RaCd2As2 (P-3m1), Si substituting for As, 16.7% Si by sX-LDA (remark: doubtful) => net spin magnetisation per cell 0.250 μB, highest spin moment of any atom 0.046 μB
Li7O6Ta (R3), Re dopant on a Ta site, substitution level 1/4 by PBEsol+SOC (remark: doubtful: the moment doesn't fit the electron count, so bands are partly filled on this k-mesh) => net spin magnetisation per cell 1.619 μB, highest spin moment of any atom 1.096 μB, maximum on-site orbital magnetic moment (absolute value) 0.206 μB
wolframite InNbO4, Cu dopant on an In site, Cu doping level: 12.5% by DFT (r2SCAN) => net spin magnetisation per cell 2 μB, highest spin moment of any atom 1.028 μB
kaliochalcite (Cu2H3KO10S2), Au dopant on a Cu site, substitution level 1/4 by DSH (remark: doubtful: a missing or small moment may come from starting with too little spin, or none) => net spin magnetisation per cell 2 μB
FeH2O5P (C2/c), N dopant on an O site (next to 2 H), N doping level: 5% by TASK (remark: not the ground state) => net spin magnetisation per cell 19 μB, highest spin moment of any atom 4.306 μB
lithium niobite (LiNbO2), Cd dopant on a Nb site, substitution level 1/8 by r2SCAN+rVV10 (remark: doubtful) => net spin magnetisation per cell 0.214 μB, highest spin moment of any atom 0.030 μB
wurtz-stannite AgCd2GaS4, Bi dopant on a S site (site 3 of 3), substitution level 1/16 by TPSS => net spin magnetisation per cell 1 μB
fluorite O2Pu, P dopant on an O site, P doping level: 12.5% by DFT (PBEsol) => net spin magnetisation per cell 15 μB, highest spin moment of any atom 3.542 μB
Mg2Ni3O8 (C2/m), Co dopant on a Ni site (site 1 of 2), substitution level 1/6 by DFT (PBEsol) => net spin magnetisation per cell 1 μB, highest spin moment of any atom 0.683 μB
hexagonal diamond Si (P63/mmc), F substituting for Si, 1 in 36 by DFT (r2SCAN) (remark: doubtful: the moment doesn't fit the electron count, so bands are partly filled on this k-mesh) => net spin magnetisation per cell 0.556 μB, highest spin moment of any atom 0.054 μB
N2TiZn (I-42d), neutral Zn vacancy, 40 atoms/cell by DFT (r2SCAN) => net spin magnetisation per cell 2 μB, highest spin moment of any atom 0.274 μB
Mg6SiO8 (Fm-3m), Sb substituting for Mg, 1 in 12 by DFT (r2SCAN) (remark: doubtful: the moment doesn't fit the electron count, so bands are partly filled on this k-mesh) => net spin magnetisation per cell 0.627 μB, highest spin moment of any atom 0.125 μB
D03 AlFe3, Ag dopant on a Fe site (next to 8 Fe), substitution level 1/24 by TASK (remark: doubtful) => net spin magnetisation per cell 60.97 μB
Ca6O8Ti (Fm-3m), N dopant on an O site (5-fold site), N doping level: 6.25% by LAK => net spin magnetisation per cell 1 μB
Cl3Cs2I3Zr (Fmm2), Te dopant on a Cl site (site 2 of 2), Te doping level: 8.33% by AM05 => net spin magnetisation per cell 1 μB, highest spin moment of any atom 0.713 μB
ordered ScOCl0.5Br0.5, Te dopant on a Br site in a sheet, substitution level 1/4 by DFT (r2SCAN) => net spin magnetisation per cell 1 μB, highest spin moment of any atom 0.592 μB